Computed values

At the PET-OMat-S (machine-learned potential) level, a neutral H interstitial defect (H$_\text{i}$) in tetragonal Ba$_{7}$BiSb$_{2}$O$_{2}$ (space group I4/mmm) (24-atom cell, chemical potentials of the pure elements) shows a ΔE$_{f}$ of -0.52 eV.
At the LDA+U level, MgV4O10 (space group P-1) shows a largest atomic spin magnetic moment of 0.951 μ_B.
According to r2SCAN, a Sn substitutional on Bi (SnBi) in tetragonal BaPd$_{4}$Bi$_{2}$ (space group P4$_{2}$/mnm) (1 out of 8) has an a-axis lattice constant of 8.618 Å, a c-axis lattice parameter of 4.189 Å, a mean distance between the dopant and its 6 nearest neighbours of 2.711 Å and a lattice volume change on a per-atom basis of -0.832 %.
At the PBEsol level, a neutral B vacancy (site 1 of 2) in TmAl3B4O12 (space group R32) (40-atom cell) shows a mean outward NN displacement Δr around the defect of 0.016 Å and a maximum host-atom displacement Δr$_{max}$ of 0.032 Å.